Task: estimate the HSE06 on r2SCAN geometries result for an In atom (bonded to 4 O and 2 H; to 5 O without the defect; 1.83 Å from the defect) at an O vacancy holding two H (charge 0; as two H on metals; the missing O was bonded to 2 In and 1 Ga; nearest metals In at 1.8 Å, Ga at 1.8 Å, In at 2.3 Å, Ga at 3.1 Å and Ga at 3.2 Å) in amorphous In-Ga-Zn-O (In:Ga:Zn = 1:3:2) (remark: such values missed their lab check, which had only other elements; a learned potential made the glass).
Answer: ¹¹⁵In quadrupolar coupling constant C_Q 270 MHz

Q: What does ωB97M-V//ωB97X-D3(BJ) give for the gas-phase dissociative ionization e⁻ + V(NMe2)2 → V(NMe2)⁺ + NMe2 + 2 e⁻ (remark: not checked against measurements)?
A: The thermodynamic energy threshold E_thr at 0 K is 9.24 eV.

Q: What does PBEsol ΔSCF on r2SCAN+rVV10 geometries give for a surface Co atom (bonded to 9 Co, and to C of the adsorbate; 0.1 Å above the adsorbate-free surface's top heavy atom; one of 6 alike) beside reacted AlMe3 (split into CH3Al (on Co) and 2 × CH3 (on Co)) on adsorbate-free Co (0001) facet (coverage 1.19 per nm²) (remark: its lab check passed, but had no case like this; its calibration, in a metal, may not carry over; other products may be lower; about the mean of a spin-split line)?
A: The BE(Co 2p3/2) relative to the Fermi edge with single-line experimental calibration is 778.25 eV.

Task: estimate the rev-vdW-DF2 result for Mo(CH2CCH2) on the (111) surface of molybdenum.
Answer: shortest molybdenum-molybdenum bond from adsorbate to surface 2.46 Å, shortest C–Mo bond length between adsorbate and surface 2.21 Å, shortest H–Mo bond length between adsorbate and surface 2.17 Å, maximum Mo-C bond length within the adsorbate 2.34 Å, maximum C-H bond length within the adsorbate 1.13 Å and r(C–C) within the adsorbate 1.44 Å

Q: What does rev-vdW-DF2 give for the band of the antisymmetric deformation of GeH3 bonded to Si (4 modes per cell) at the reacting site after the step Ge2H6(g) → GeH3* + GeH3* (at the two atoms of one dimer (bare Si and bare Si)) on Si0.25Ge0.75(001)-(2×1) with all other surface sites capped by H (2.5 nm² cell) (remark: not checked against measurements; the product may have lower forms)?
A: The out-of-plane IR intensity per cell is 3.4 km/mol.

Q: What does rev-vdW-DF2 give for WO(OH) on the (110) surface of tungsten?
A: The total net Bader charge summed over the adsorbate atoms is -0.85 e, the work function change upon adsorption at one adsorbate per 1.14 nm² is -0.40 eV and the highest harmonic wavenumber of the adsorbate is 3649 cm⁻¹.

Task: estimate the r2SCAN+rVV10 result for Al(NMe2)3 adsorbed on bare Rh(111) (coverage 1.01 per nm², intact).
Answer: shortest bond from adsorbate Al to surface Rh 2.50 Å, shortest bond from adsorbate N to surface Rh 2.22 Å, largest change in Al-N bond length on adsorption 0.122 Å and largest change in C-N bond length on adsorption 0.021 Å

Q: What does r2SCAN ΔSCF on r2SCAN+rVV10 geometries give for a C atom (in C6H17N2OZr; bonded to 3 H and C; one of 2 alike) of the adsorbed product of the step O-Zr(NEtMe)3* + H2O → O-Zr(NEtMe)2(OH)* + HNEtMe (earlier: Zr(NEtMe)4 binds at O-H and loses NEtMe as HNEtMe) on surface-hydroxylated m-ZrO2(-111) (4.5 OH_br/nm²) (coverage 0.75 per nm²) (remark: not checked against measurements; the product may have lower forms)?
A: The core-level C 1s binding-energy shift (relative to C bonded to 3 H and C in gaseous Zr(NEtMe)4) is -0.34 eV, the initial-state part of the C 1s shift (relative to C bonded to 3 H and C in gaseous Zr(NEtMe)4) is 0.35 eV and the final-state (screening) part of the C 1s shift (relative to C bonded to 3 H and C in gaseous Zr(NEtMe)4) is -0.69 eV.

Q: What does HSE06 ΔSCF on r2SCAN+rVV10 geometries give for a C atom (bonded to 3 H and Si; one of 3 alike) of intact adsorbed SiMe3Cl on clean surface of InGaZnO4 in the amorphous phase (coverage 0.86 per nm²) (remark: not checked against measurements; one small patch, and a learned potential made the glass; at best metastable, as a reacted form is lower)?
A: The C 1s CLS (ref.: C bonded to 3 H and 1 Si in gas-phase TMSCl) is 0.12 eV.

Task: estimate the ωB97X-D3(BJ) result for gaseous CFCl2Br (name: bromodichlorofluoromethane).
Answer: Hirshfeld charge on C 0.09 e, Hirshfeld charge on F -0.07 e, per-atom Cl Hirshfeld charge -0.01 e and Hirshfeld charge on Br 0.00 e

Q: What does ωB97M-V//r2SCAN+rVV10 give for HCl/m-HfO2(001) (clean surface) (coverage 0.95 per nm², reacted: split into Cl (on Hf) and H (on O), 1 Cl-H bond opened) (remark: not checked against measurements; the surface is metastable, as it has a lower form)?
A: The reaction energy for chemisorption from the gas, with reaction at the surface (negative = exothermic) is -3.09 eV.

Q: What does ωB97M-V//ωB97X-D3(BJ) give for the gas-phase fragmentation of SiCl3Br⁺ to Br⁺ and neutral SiCl3 (remark: not checked against measurements)?
A: The ΔE_diss(0 K) is 4.83 eV.